Computed values

| formula | symmetry | case | functional | remark | result |
|---|---|---|---|---|---|
| added Rh atom in a-Zr₂Al₂O₇ | - | mean of per-cell minimum-energy sites | PBEsol on r2SCAN geometries | not checked against measurements; a learned potential made the glass | transition level above valence band (+3/+1) 1.23 eV; transition level above valence band (+1/-1) 2.64 eV |
| wurtzite AlN | P63mc | P on Al's site, charge -1, spin 1/2, about Cs symmetry, nucleus: Al with 4 N at 1.87 to 1.90 Å, 6.63 Å from the atom with the most spin, mean of 2 alike | PBEsol on HSE06 geometries | this charge is never the stable one | quadrupole coupling eQVzz/h of ²⁷Al 1.96 MHz; net spin on the atom (in its Voronoi cell) 0.003 electrons |
| carbon | Fd3̄m | point defect Ag_{C}, total spin moment of 2 μB in the +1 charge state and 3 μB in the 0 charge state | r²SCAN | the spin is unsure; from an extrapolated curve; such barriers missed their lab check, and real ones can be far lower | classical capture barrier from the configuration-coordinate curves (hole capture at charge 0) 1.49 eV |
| NH₂/NH-terminated β-Si₃N₄(0001) (6.0 and 6.0 nm⁻², respectively) | - | reaction Ga-N-H* + TaCl5 → Ga-N-TaCl4* + HCl (next cycle's ligand exchange; following N-H* + GaMe3 → N-GaMe2* + CH4 and then N-GaMe2* + NH3 → N-GaMe(NH2)* + CH4 and then N-GaMe(NH2)* + NH3 → N-Ga(NH2)2* + CH4; the grafted Ga is bonded to one N and one NH2 of the surface), lateral cell size 1.50 nm² | RPBE//r2SCAN+rVV10 | r2SCAN+rVV10 missed its lab check on barriers | activation barrier (largest rise from a minimum to a saddle) 0.55 eV; transition-state energy (relative to the separated reactants) -0.39 eV; reverse barrier (from an intermediate) 0.48 eV; overall barrier (largest rise from any state to a later one, desorption included) 0.55 eV |